Simulation summary

LDA predicts that Ag2CuAsS4 (I-42m) has a lowest zone-center optical phonon frequency (negative if imaginary) of 46.64 cm⁻¹.
PBEsol gives ordered Cs$_{2}$Te$_{0.5}$Se$_{0.5}$ (P4/mmm, no. 123) (remark: without LO-TO splitting) a highest-frequency Γ mode without LO–TO splitting of 93 cm⁻¹.
r²SCAN predicts that ScSb$_{2}$S$_{4}$Br (C2/m, no. 12) has a ΔH$_{f}$ of -1.0 eV atom⁻¹.
PET-MAD-S 1.6 (machine-learned potential) gives stannite SnCdCu$_{2}$Te$_{4}$ (under uniaxial strain of +0.75% in the [100] direction) a lowest zone-center optical phonon frequency (negative if imaginary) of 45.78 cm⁻¹.
r²SCAN predicts that gamma-TaNO has an energy relative to the P21/c phase of 38.93 meV per atom.
r²SCAN gives Ta$_{2}$Ti$_{2}$N$_{3}$ (I4/mmm, no. 139) a bulk resistivity at room temperature of 42 μΩ-cm.
r²SCAN predicts that ZnZr$_{2}$ (I4/mmm, no. 139) has a density of states N(E) averaged over approximately E$_{F}$ ± 0.2 eV of 0.943 states/eV per atom, an avg. Fermi velocity v$_{F}$ of 3.347 10⁵ m/s, a direction-averaged ω$_{p}$ of 4.046 eV, a basal-plane Drude plasma energy ħω_p of 4.372 eV, a Drude ħω_p (c-axis component) of 3.299 eV and a ⟨ρλ⟩ (orientational average) of 12.05 10⁻¹⁶ Ω m².
PET-OMat-S (machine-learned potential) predicts that InTiSc (Cmcm, no. 63) has a highest Γ-point phonon frequency of the simulation cell of 234.1 cm⁻¹.